DFT results

Task: estimate the r2SCAN+rVV10 result for the reaction HfCp2Cl2 → Hf(C5H5)2Cl* + Cl* (HfCp2Cl2 = dichlorobis(cyclopentadienyl)hafnium) at a full inhibitor layer of (dimethylamino)trimethylsilane (bound by SiMe3(NMe2) → SiC5H14N* + ½ H2; 2.0 per nm²) on clean W(110) (1.48 nm² supercell) (remark: its electronic state is in doubt; the inhibitors move aside, over an unknown barrier).
Answer: qB(reacting W, TS) from Bader charge analysis -0.03 e, qB(reacting Hf, TS) from Bader charge analysis 1.96 e and qB(reacting Cl, TS) from Bader charge analysis -0.73 e